crystal  space group  functional  hole eff. mass (directional harmonic avg.) [m_e]
ScIn2N3  Imm2  DFT-r2SCAN  1.089